compound	symmetry	method	result	experiment
Ba4AlSi3	Amm2	r2SCAN	mass density 4.12 g cm⁻³; cohesive energy 3.68 eV atom⁻¹; N(EF) 0.514 per eV per atom	-
Au₅Cd	R32, #155	r2SCAN	mass density 16.99 g cm⁻³; ΔE vs. competing phases 7 meV per atom; cohesive energy 3.13 eV atom⁻¹; N(EF) 0.27 per eV per atom	-
Ca2Au2SiAs	P-6m2	r2SCAN+rVV10	mass density 7.28 g cm⁻³; ΔE vs. competing phases 34 meV per atom; cohesive energy 4.15 eV atom⁻¹; N(EF) 0.33 per eV per atom	-
orthorhombic NaClO₄	-	r2SCAN	mass density 2.57 g cm⁻³; ΔE vs. competing phases 66 meV per atom; cohesive energy 2.94 eV atom⁻¹	density 2.499 g/cm³ (orthorhombic, 293 K), cohesive energy 2.818 eV per atom
SnP	Pmma, #51	PBEsol	mass density 4.76 g cm⁻³; N(EF) 0.33 per eV per atom	SnP (GeP type, tetragonal, I4mm): density 5.68 g/cm³ (high-pressure phase quenched to ambient, powder X-ray diffraction)
Mn₄AlB₄	Immm, #71	r2SCAN	mass density 5.85 g cm⁻³; ΔE vs. competing phases 35 meV per atom; cohesive energy 4.98 eV atom⁻¹; N(EF) 0.41 per eV per atom	-
KNa₂LuF₆	P2₁, #4	r2SCAN	mass density 4.17 g cm⁻³; cohesive energy 4.79 eV atom⁻¹	-
MgNb₂O₃N₂	Cmcm, #63	r2SCAN	mass density 4.74 g cm⁻³; cohesive energy 6.27 eV atom⁻¹	-
SbSeBr	P3m1, #156	r2SCAN+rVV10	mass density 5.21 g cm⁻³; ΔE vs. competing phases 44 meV per atom; cohesive energy 2.78 eV atom⁻¹	SbSeBr (Pnma): density 5.57 g/cm³ (298 K, X-ray)
KBi₂O₂F₃	P4/nmm, #129	r2SCAN	mass density 7.24 g cm⁻³; cohesive energy 3.90 eV atom⁻¹	-
Zr4PdSb	I422	r2SCAN	mass density 7.63 g cm⁻³; ΔE vs. competing phases 76 meV per atom; cohesive energy 5.46 eV atom⁻¹; N(EF) 1.18 per eV per atom	-
AgSb₂Se₃Br	C2/m, #12	r2SCAN+rVV10	mass density 5.64 g cm⁻³; ΔE vs. competing phases 57 meV per atom; cohesive energy 2.91 eV atom⁻¹	-
CaBeSi	P4/nmm, #129	r2SCAN	mass density 2.35 g cm⁻³; ΔE vs. competing phases 78 meV per atom; cohesive energy 3.86 eV atom⁻¹; N(EF) 0.09 per eV per atom	-
SrCa2Mg6N6	P-31m	r2SCAN	mass density 3.26 g cm⁻³; ΔE vs. competing phases 9 meV per atom; cohesive energy 3.93 eV atom⁻¹	-
LuAuSi	P6̄m2, #187	r2SCAN	mass density 11.66 g cm⁻³; ΔE vs. competing phases -23 meV per atom; cohesive energy 4.96 eV atom⁻¹; N(EF) 0.14 per eV per atom	-
ReBe₁₂	I4/mmm, #139	r2SCAN	mass density 4.58 g cm⁻³; ΔE vs. competing phases -7 meV per atom; cohesive energy 4.20 eV atom⁻¹; N(EF) 0.17 per eV per atom	-